DFT results

crystal & symmetry & case & functional & remark & result \\
\hline
Y$_3$FeAl$_3$Sn$_2$ & #189 & neutral yttrium-on-aluminum antisite defect, 27-atom cell, from the pure elements & DFT-PBEsol & - & formation enthalpy 1.00 eV \\
CsCl-type LuCd & Pm-3m & (110) surface, 15.3 Å film & DFT-HSE06 & - & calculated band gap 0.00 eV \\
B$_6$N$_3$P$_2$As & #156 & neutral nitrogen vacancy defect (site 3 of 3), 48-atom cell & GFN1-xTB (tight binding) & - & electronic DOS in a window of about ±0.4 eV centered on the Fermi energy 0.078 states/eV per atom \\
V$_5$Mo$_3$ (1 1 0) surface & #123 & 4.3 Å film & DFT-HSE06 & doubtful: it includes the strain energy of another functional's geometry & specific surface energy 2.93 J m⁻² \\